Calculations on CuIn$_2$Sn$_2$(010) surface [C2/c] (slab thickness = 11.5 Å) with PET-OMAD-S (machine-learned potential) yield an E$_{surf}$ of 0.42 J m-2.

Calculations on MoMn$_2$Ga(110) surface [Fm$\bar{3}$m] (slab thickness = 4.1 Å) with PBEsol (remark: doubtful) yield an E$_{surf}$ of 2.30 J m-2.

With WC, we obtain for BaSI(010) surface [C2/m] (slab thickness = 12.7 Å) (remark: doubtful: it includes the strain energy of another functional's geometry) an E$_{surf}$ of 0.30 J m-2.

With r²SCAN+rVV10, we obtain for Li$_2$Cu$_2$TiS$_4$(001) surface [I$\bar{4}$2m] (slab thickness = 22.5 Å) an E$_{surf}$ of 0.56 J m-2.